compound & symmetry & system & functional & remark & surface energy γ [J/m^2] \\
\hline
V$_3$Mn$_3$Si$_2$ & R32 & (02$\bar{2}$1) slab & r2SCAN meta-GGA & - & 2.28 \\
In$_2$GeTe & I$\bar{4}$2d & (001) slab & r2SCAN meta-GGA & - & 0.60 \\
Ti$_2$VPd & P4/mmm & (101) slab & r2SCAN meta-GGA & - & 2.10 \\
Fe$_5$Co$_4$ & I4/mmm & (105) slab & r2SCAN meta-GGA & - & 2.87 \\
KInSe$_2$ & I$\bar{4}$2d & (211) slab & r2SCAN+rVV10 & - & 0.49 \\
Ti3W13 & Amm2 & (011) surface & r2SCAN meta-GGA & - & 3.58 \\
cadmium hydroxide chloride & P6$_3$mc & (10$\bar{1}$0) slab & r2SCAN+rVV10 & may be polar & 1.33 \\
BaSrMgWO$_6$ & F$\bar{4}$3m & (100) slab & r2SCAN meta-GGA & - & 1.26 \\
SrCaCoN2 & C2/m & (11-1) surface & r2SCAN meta-GGA & - & 0.76 \\
La$_2$Pd$_4$GaGe$_3$ & P$\bar{4}$m2 & (102) slab & r2SCAN meta-GGA & - & 1.19 \\
Nb2Co & I4/mcm & (310) surface, no spin & r2SCAN meta-GGA & - & 2.76 \\
Nd$_4$Cu$_2$O$_7$ & C2/m & (001) slab & r2SCAN+U & - & 0.95 \\
YAuIn$_2$ & Cmcm & (010) slab & r2SCAN meta-GGA & - & 0.74 \\
Gd$_2$ZrO$_5$ & C2/c & (11$\bar{2}$) slab & r2SCAN meta-GGA & - & 0.88 \\
Sc$_4$CoPt & I422 & (332) slab & r2SCAN meta-GGA & - & 1.44 \\
In$_3$AsP$_2$ & Imm2 & (010) slab & r2SCAN meta-GGA & - & 0.65 \\
AgPN$_2$ & I$\bar{4}$2d & (301) slab & r2SCAN+rVV10 & may be polar & 2.01 \\
VMn$_2$B$_4$ & Immm & (110) slab & r2SCAN meta-GGA & - & 2.69 \\
CaAg$_{10}$Al$_2$ & Fmmm & (100) slab & r2SCAN meta-GGA & - & 0.98 \\
TiVFe$_6$ & P4/mmm & (210) slab & r2SCAN meta-GGA & - & 2.60 \\
LaPr$_3$Ga$_4$O$_{12}$ & Pm & (021) slab & r2SCAN meta-GGA & - & 1.41 \\
Fe$_3$Pd$_8$ & C2/m & (20$\bar{5}$) slab & r2SCAN meta-GGA & - & 1.80 \\
Lu$_3$In$_5$O$_{12}$ & Ia$\bar{3}$d & (100) slab & r2SCAN meta-GGA & - & 1.13 \\
CaGe(PO$_4$)$_2$ & C2/c & (20$\bar{1}$) slab & r2SCAN meta-GGA & - & 0.90 \\